the PtBaGe3 (100) surface (I4mm) (slab thickness = 4.6 Å) was studied in r2SCAN+SOC (remark: doubtful: it includes the strain energy of another functional's geometry), where its surface energy equals 0.8 J/m2.

the monoclinic NbAlO4 (110) surface (slab thickness = 7.2 Å) was studied in PET-OMAD-S (machine-learned potential), where its surface energy equals 0.8 J/m2.